{"compound": "In2AlTeSe2", "space_group": "Cm", "system": "under biaxial strain of -3% in the (001) plane, other dimensions fixed", "method": "r2SCAN+D3(BJ)", "calculated band gap [eV]": 1.43}